Calculated properties

| Formula | Symmetry | Functional | Remark | Phonon-limited resistivity at 300 K [μΩ cm] |
|---|---|---|---|---|
| cubic MgTiZnPt | F-43m | DFT-PBEsol | - | 59.9 |
| trigonal ZrTi5C6 | P-3m1 | DFT-PBEsol | - | 14.8 |
| AuNi5Sn2 | I4/mmm | DFT (r2SCAN) | - | 22.5 |
| tetragonal BaPtAl6 | P4/mmm | DFT-PBEsol | - | 14.3 |
| tetragonal TiSnTe | P4/nmm | DFT (r2SCAN) | doubtful | 61.3 |
| Pt2Zn2Ge | P-3m1 | DFT-PBEsol | - | 17.3 |
| orthorhombic W2Nb | Cmmm | DFT (r2SCAN) | - | 4.2 |
| tetragonal Ta4CoSi | I422 | DFT-PBEsol | - | 70.8 |
| hexagonal ordered Hf0.5Zr1.5NbN3 | P-6m2 | DFT (r2SCAN) | - | 55.0 |
| monoclinic Zr2TaC2 | C2/c | DFT (r2SCAN) | - | 25.3 |
| rhombohedral LaNi2Ga | R-3m | DFT (r2SCAN) | - | 24.6 |
| orthorhombic W3NbC4 | Amm2 | DFT-PBEsol | - | 15.2 |
| rhombohedral Sn2AsTe | R-3m | DFT (r2SCAN) | - | 42.3 |
| hexagonal Ti2NAs | P6_3/mmc | DFT (r2SCAN) | - | 26.5 |
| tetragonal Sc3NiCu2 | P4/mmm | DFT (r2SCAN) | - | 21.1 |
| trigonal AgNiSb2 | P-3m1 | DFT (r2SCAN) | - | 11.9 |